Computed values

compound	system	functional	new P-Si bond length in the product [Å]
biaxially strained H-covered Si(001)-(2×1), ε = −3.0%	reaction PH3(g) + H* → PH2* + H2(g) (exchange with a surface group; the two bonds swap partners) at a surface Si atom, cell cross-section 2.22 nm² parallel to the surface	r2SCAN+rVV10	2.27